DFT results

When Al2SbAs (R-3m, #166) is calculated with r2SCAN+D4 (remark: doubtful: the gap is so narrow that the bands may be inverted), the reciprocal of the direction-averaged inverse hole effective mass is 0.214 m0.